At the r²SCAN on HSE06 geometries level, Te(P)-H(i) in zinc-blende GaP (F-43m) (charge +1, spin 1/2, about Cs symmetry, nucleus: P with 1 H at 1.50 Å and 4 Ga at 2.36 to 2.62 Å, 2.62 Å from the atom with the most spin) (remark: this charge is never the stable one; the isotropic part lacks core polarization) shows an isotropic ³¹P hyperfine coupling a of 90.9 MHz and an axial ³¹P hyperfine coupling b (A∥ = a + 2b) of -13.3 MHz.